C10H6CoN6NaO8 (space group P-1)
functional: r²SCAN+rVV10
closest C–H contact distance: 1.08 Å
closest O–N contact distance: 1.22 Å
closest C–O contact distance: 1.23 Å
closest C–N contact distance: 1.33 Å
closest Co–O contact distance: 1.88 Å
closest Na–O contact distance: 2.33 Å

Rb2KAlP2 (space group Ibam)
functional: r²SCAN+rVV10
closest Al–P contact distance: 2.45 Å
closest K–P contact distance: 3.18 Å
closest Rb–P contact distance: 3.33 Å